DFT results

Within HSE06 hybrid DFT, the (110) facet of Nb2Y2C3 [C2/m, no. 12] (9.7 Å thick film) is found to have a DOS within ~0.2 eV of E_F of 0.332 states/eV per atom.

Within PBEsol+D3, P substituting for S (site 1 of 2) in Cd2SSe [P-1] (1 in 9) (remark: doubtful: it includes the strain energy of another functional's geometry) is found to have a ΔE_sub of 2.17 eV.

Within HSE06 hybrid DFT, the (001) facet of PbSr2 [Pnma, no. 62] (10.1 Å thick film) is found to have a theoretical min. direct gap of 0.326 eV.

Within r2SCAN+D3(BJ), a neutral C vacancy (site 1 of 2) in Ti3VC3 [Cmcm] (28-atom cell, from the pure elements) is found to have an energy of formation of 2.55 eV.

Fe2TiSr3O9 [P-3m1, no. 164] was studied in mTASK, where its DOS within ~0.4 eV of E_F equals 0.111 states/eV per atom, its spin polarization near the Fermi level equals 46.21 % and its maximum local spin moment equals 3.681 Bohr magnetons.

rock-salt SrO [Fm-3m] was studied in B1WC, where its theoretical band gap E_g equals 4.58 eV. In experiments on it, the band gap is 5.8 eV.

Within r2SCAN meta-GGA, the (100) facet of silver metagermanate (Ag2GeO3) [Cmc2_1, no. 36] (4.8 Å thick film) is found to have a theoretical band gap E_g of 1.57 eV. Experiment gives bulk Ag2GeO3 (phase not stated) a band gap of 1.8 eV.

The (010) facet of Sn2SrCs2Se4 [C2/m, no. 12] (4.2 Å thick film) was studied in DFT (PBEsol) (remark: doubtful: the cells may differ in a second way, such as a distortion that only some of them made, so their differences needn't come from the stated change), where its surface energy per unit area equals 0.27 J m-2.

Within HISS, a neutral Sn-on-Ge antisite in a sheet of Ge2SnF8 (33-atom cell) is found to have a theoretical largest eigenvalue gap in the neighborhood of the Fermi level of 5.569 eV and a theoretical energy gap between occupied and unoccupied states of 5.569 eV.

The (11-20) surface of MgScIr2Ga2 [P-3m1] (4.3 Å film) was studied in HSE06 hybrid DFT, where its theoretical band gap E_g equals 0.00 eV.

Within HSE06 hybrid DFT, Ta-site Re (ReTa) in Cr2Ta [Fd-3m, no. 227] (substituted fraction x = 1/8) is found to have a DOS within ~0.4 eV of E_F of 0.727 states/eV per atom.

A neutral Mg-on-Co antisite (MgCo) in Ni2CoMgC [P4/mmm, no. 123] (30-atom simulation cell) was studied in r2SCAN meta-GGA, where its average outward displacement of the defect's nearest neighbors equals 0.163 Å and its largest host-atom relaxation distance equals 0.163 Å.

Within r2SCAN meta-GGA, InMoO4 [C2/c, no. 15] is found to have an a of 6.899 Å, a length of lattice vector b of 10.92 Å, a unit-cell edge length c of 4.962 Å, a density of 6.563 g/cc, a mean nearest-neighbour distance of 1.913 Å and an angle between the a and c axes of the conventional cell of 131.9 degrees.

Within DFT-LDA, the (110) facet of GaCuLaCa [F-43m, no. 216] (7.7 Å thick film) is found to have a work function of 3.42 eV.

Within r2SCAN meta-GGA, Ga-site Ge (GeGa) (site 4 of 6) in Ga3P2As [P3m1, no. 156] (substituted fraction x = 1/18) is found to have a ΔE_sub of 1.80 eV.

Within r2SCAN meta-GGA, the (100) surface of Fe5Ga [C2/m] (3.4 Å film) is found to have a net spin moment of 2.45 μB per atom.

Within DFT (PBEsol), Ti3Ca2BaF18 [Immm, no. 71] is found to have a formation energy of -3.65 eV per atom.

Within HSE06 hybrid DFT, the (001) facet of SnTaTi [I4/mmm, no. 139] (14.6 Å thick film) is found to have a work function of 4.07 eV.

The (10-11) facet of SnMn [P6/mmm, no. 191] (10.6 Å thick film) was studied in MACE-MPA-0 (machine-learned potential), where its surface energy per unit area equals 1.20 J m-2.

Within PET-OMAD-S (machine-learned potential), Ag-site Au (AuAg) in Zn2Ag2Ca [I4/mmm, no. 139] (substituted fraction x = 1/10) is found to have a ΔE_sub of -0.59 eV.

Within r2SCAN+rVV10, Mo-site Hf (HfMo) (site 2 of 2) in ordered W0.2Mo0.8Rh [P4/mmm, no. 123] (doped with 25% hafnium) is found to have a DOS within ~0.4 eV of E_F of 0.648 states/eV per atom.

Within r2SCAN meta-GGA, Ag-site Sb (SbAg) (6-fold site) in Ag5Se4 [I4/m, no. 87] (substituted fraction x = 1/15) is found to have a DOS within ~0.4 eV of E_F of 0.406 states/eV per atom.

Within HSE06 hybrid DFT, Pd2Mg [Pnma, no. 62] is found to have a DOS within ~0.4 eV of E_F of 0.188 states/eV per atom.

Within DFT (PBEsol), SrCaNCl [R3m] (remark: without LO-TO splitting) is found to have a highest-frequency Γ mode without LO–TO splitting of 411 cm^-1.

The (11-20) surface of RbPtO6I [P312] (7.8 Å film) was studied in vdW-DF2, where its E_vac − E_VBM equals 6.07 eV.

Within r2SCAN meta-GGA, Sb-site Pb (PbSb) (6-fold site) in LaSb5O12 [R-3m, no. 166] (substituted fraction x = 1/10) (remark: doubtful) is found to have a ΔE_sub of 4.33 eV.

Within BLYP, the (110) facet of Na3BrI2 [I4/mmm, no. 139] (12.6 Å thick film) is found to have an E_vac − E_VBM of 5.85 eV.

Within PBEsol+D3(BJ), the (001) facet of MgCaS2 [Cmcm, no. 63] (13.7 Å thick film) (remark: doubtful: it includes the strain energy of another functional's geometry) is found to have a surface energy per unit area of 0.62 J m-2.

Within HISS, the (10-10) surface of Ba2SrAu6 [P6/mmm] (21.4 Å film) is found to have a DOS within ~0.2 eV of E_F of 0.260 states/eV per atom.

The (001) facet of scheelite-type lutetium orthophosphate (11.0 Å thick film) was studied in HSE06 hybrid DFT, where its theoretical min. direct gap equals 6.698 eV. Measurements on bulk LuPO4 (I41/amd) find a band gap of 8.3 eV.

Within DFT (PBEsol), Zn2Sn2P2BiSb [P1, no. 1] is found to have a bulk modulus B_0 of 55 GPa.

Within DFT (PBEsol), the (110) facet of AlCuNiCo [F-43m, no. 216] (6.0 Å thick film) is found to have a work function of 4.90 eV.